DFT results

PBEsol run on Si2GeSn in #187, V(Si)⁰ center (next to 4 Si), 32 atoms per supercell, pure elements as reference finished: formation energy = 2.77 eV
MACE-MPA-0 (machine-learned potential) run on sodium orthostannate (Na4SnO4) in #2, Cu(i)⁰ center, 36 atoms per supercell, pure elements as reference finished: formation energy = 1.55 eV
MACE-MPA-0 (machine-learned potential) run on CoSr2LiN2 in #136, Li(Co)⁰ center, 24 atoms per supercell, pure elements as reference finished: formation energy = -0.03 eV
PBEsol run on Ge2N2O in Cmc21, neutral O vacancy, 30-atom cell, from the pure elements (remark: doubtful) finished: formation energy = 3.19 eV
BLYP run on SnHgMg6 in #123, V(Sn)⁰ center, 32 atoms per supercell, pure elements as reference (remark: doubtful: it includes the strain energy of another functional's geometry) finished: formation energy = 1.03 eV
PET-OMat-S+D3(BJ) (machine-learned potential) run on W3MoSe4Te4 in Cm, neutral W vacancy (next to 5 Se and 1 Te), 24-atom cell, from the pure elements finished: formation energy = 3.88 eV
PBE run on TiHfSi4 in #38, V(Ti)⁰ center, 30 atoms per supercell, pure elements as reference (remark: doubtful: it includes the strain energy of another functional's geometry) finished: formation energy = 2.46 eV
PBE run on MoW2NbS8 in #25, O(i)⁰ center, 24 atoms per supercell, pure elements as reference (remark: doubtful: it includes the strain energy of another functional's geometry) finished: formation energy = 1.29 eV
AM05 run on InScO3 in #148, In(Sc)⁰ center, 40 atoms per supercell, pure elements as reference (remark: doubtful: it includes the strain energy of another functional's geometry) finished: formation energy = 4.89 eV
PET-OMat-S (machine-learned potential) run on TaTiCN in P4/mmm, neutral Ti vacancy, 32-atom cell, from the pure elements finished: formation energy = 3.93 eV
MACE-MPA-0 (machine-learned potential) run on Al10MoNb in #148, Mo(Al)⁰ center (next to 9 Al and 3 Nb), 48 atoms per supercell, pure elements as reference finished: formation energy = 0.24 eV
PBE run on GeSiCSn in R3m, neutral Sn-on-Si antisite, 28-atom cell, from the pure elements (remark: doubtful: it includes the strain energy of another functional's geometry) finished: formation energy = 1.53 eV
PBEsol run on ZnCaRb2F6 in #123, V(Rb)⁰ center, 30 atoms per supercell, pure elements as reference finished: formation energy = 5.88 eV
rVV10 run on AlB5N6 in #8, V(B)⁰ center (site 5 of 5), 36 atoms per supercell, pure elements as reference finished: formation energy = 8.91 eV
PBE+D3(BJ) run on Ga4TeSe2S in #156, Ga(i)⁰ center, 32 atoms per supercell, pure elements as reference (remark: doubtful) finished: formation energy = 1.14 eV
PBE run on AgLa3GeS7 in #173, Ag(S)⁰ center (site 2 of 3), 24 atoms per supercell, pure elements as reference finished: formation energy = 3.77 eV
PBE run on FeSi-type OsSi in P213, neutral Si-on-Os antisite, 32-atom cell, Si-rich finished: formation energy = 1.61 eV
PBE run on PbSnMg4O8 in #216, V(Mg)⁰ center, 28 atoms per supercell, pure elements as reference finished: formation energy = 8.95 eV
SevenNet-0 (machine-learned potential) run on Zn2Cd3MgO6 in #156, Cd(Zn)⁰ center (site 1 of 2), 36 atoms per supercell, pure elements as reference finished: formation energy = 0.68 eV
PBE run on Co4NbTi in #216, Nb(Ti)⁰ center, 24 atoms per supercell, pure elements as reference finished: formation energy = 0.45 eV
MACE-MPA-0 (machine-learned potential) run on Nb3HfC4 in #166, V(C)⁰ center (next to 6 Nb), 32 atoms per supercell, pure elements as reference finished: formation energy = 0.24 eV
PBE run on Sn3SiO8 in #65, V(O)⁰ center (next to 1 Si), 24 atoms per supercell, pure elements as reference finished: formation energy = 3.64 eV
r2SCAN run on AlB2-type titanium diboride, V(Ti)⁰ center, 24-atom supercell, B-rich conditions finished: formation energy = 2.24 eV
SevenNet-0 (machine-learned potential) run on MoNbN2 in #25, N(i)⁰ center, 32 atoms per supercell, pure elements as reference (remark: doubtful: the cell, or its vacuum, may be too small for this result) finished: formation energy = 1.33 eV
BLYP run on α-manganese(III) oxide in #206, Cu(i)⁰ center, 40-atom supercell, Mn-rich conditions (remark: doubtful: it includes the strain energy of another functional's geometry) finished: formation energy = 3.86 eV
PBEsol run on RuIr6 in C2/m, neutral Ir vacancy (next to 10 Ir and 2 Ru), 28-atom cell, Ru-rich finished: formation energy = 2.15 eV
PET-OMat-S (machine-learned potential) run on Na3TaS4 in P-43m, neutral S vacancy, 32-atom cell, from the pure elements finished: formation energy = 3.89 eV
PBE+D3(BJ) run on W4SSe7 in #156, S(W)⁰ center (site 2 of 4), 36 atoms per supercell, pure elements as reference finished: formation energy = 4.68 eV
LDA run on TiMoN in P3m1, neutral Ti-on-Mo antisite, 27-atom cell, from the pure elements (remark: doubtful: it includes the strain energy of another functional's geometry) finished: formation energy = -1.59 eV
MACE-MPA-0 (machine-learned potential) run on gallium(II) sulfide (GaS), V(S)⁰ center in a sheet, 36-atom supercell, Ga-rich conditions finished: formation energy = 1.25 eV
LDA run on Nb2Ta3TiC3 in #8, V(C)⁰ center (next to 1 Nb and 5 Ta), 27 atoms per supercell, pure elements as reference (remark: doubtful: it includes the strain energy of another functional's geometry) finished: formation energy = 3.20 eV
SevenNet-l3i5 (machine-learned potential) run on Zr6CN5 in #10, V(Zr)⁰ center (site 2 of 4), 24 atoms per supercell, pure elements as reference finished: formation energy = 3.88 eV